Compound, Space group, Case, Theory, Result
Mn₄NiIn₅, #123, -, DFT-PBEsol, density of states within about 0.2 eV of the Fermi energy 0.672 states/eV per atom; spin polarisation of the electronic states near the Fermi level -9.08 %; highest spin moment of any atom 2.935 μB
Pd6SbTe2, I4mm, +0.5% biaxial strain in the (001) plane, hybrid DFT (HSE06), "density of states within about 0.2 eV of the Fermi energy 0.329 states/eV per atom; strain energy per atom 0.276 meV per atom; average in-plane normal stress (+ tensile, − compressive) 0.471 GPa"